First-principles data

Q: What does DD-PBE0 give for substitutional N at the O site in amorphous InGaZnO₄ (O site originally coordinated by Zn (1.91 Å) and three In (2.09, 2.18 and 2.27 Å)) (remark: a learned potential made the glass; not checked against measurements, and a related check on crystals missed; one site in one model)?
A: The O-vacancy filling reaction energy vs. ½N₂ (q_empty = 0, q_filled = -1, E_F at CBM, favorable below zero) is -0.25 eV and the O-vacancy filling reaction energy vs. ½N₂ (q_empty = +2, q_filled = -1, E_F at CBM, favorable below zero) is -2.37 eV.